First-principles data

We ran r²SCAN on tetragonal LaFe₉Si₄ (lanthanum iron silicide) (I4/mcm, No. 140) and found that its net magnetic moment is 1.55 μB/atom.

When orthorhombic NiSeO₄ (Cmcm, No. 63) is calculated with r²SCAN (remark: without scattering by spins), the lattice thermal conductivity along a at 300 K by the Boltzmann equation in r2SCAN is 13.65 W/(m K), the lattice thermal conductivity along b at 300 K by the Boltzmann equation in r2SCAN is 10.44 W/(m K), the lattice thermal conductivity along c at 300 K by the Boltzmann equation in r2SCAN is 9.69 W/(m K), the mean lattice thermal conductivity with one isotope of each element at 300 K by the Boltzmann equation in r2SCAN is 11.44 W/(m K) and the lattice thermal conductivity in its best direction at 300 K by the Boltzmann equation in r2SCAN is 13.65 W/(m K).